DFT results

With r²SCAN+rVV10, we obtain for the (110) O7 S1 Te2 surface (Pmn2₁) (O-terminated, with 2 O beneath) an O surface-atom displacement along the outward normal, referenced to the slab center of 0.04 Å.
With r2SCAN, we obtain for the (110) P2 Zn1 surface (Pna2₁) (Zn-terminated, with P2 Zn1 beneath) a Zn surface-atom displacement along the outward normal, referenced to the slab center of -0.84 Å.